Computed values

formula & symmetry & functional & remark & highest-frequency Γ mode without LO–TO splitting [cm-1] \\
\hline
Ti2HfCN2 & P-3m1 & MACE-MPA-0 (machine-learned potential) & without LO-TO splitting & 579 \\
Sn3Ge2Si & P3m1 & SevenNet-l3i5 (machine-learned potential) & without LO-TO splitting & 309 \\
BiSbSeTe2 & R3m & PET-OMAD-S+D3(BJ) (machine-learned potential) & without LO-TO splitting & 170 \\
Zn3STe2 & I-4m2 & DFT (PBE) & without LO-TO splitting & 256 \\
VSc2N3 & P-3m1 & r²SCAN+D3(BJ) & without LO-TO splitting & 654 \\
BiSbSTe2 & R3m & PET-OMAD-S+D3(BJ) (machine-learned potential) & without LO-TO splitting & 208 \\
AlInScN3 & P3m1 & PET-MAD-S 1.6 (machine-learned potential) & without LO-TO splitting & 714 \\
PtPdSrAs2 & P4/nmm & PET-OMat-S (machine-learned potential) & without LO-TO splitting & 201 \\
W2VCN2 & Amm2 & PET-OMat-S (machine-learned potential) & without LO-TO splitting & 677 \\
NbScSi2 & Pmc2_1 & MACE-MPA-0 (machine-learned potential) & without LO-TO splitting & 371 \\
Ga5As4Sb & Cm & DFT (PBEsol) & without LO-TO splitting & 261 \\
HgZnSe2 & P3m1 & DFT (PBEsol) & without LO-TO splitting & 208 \\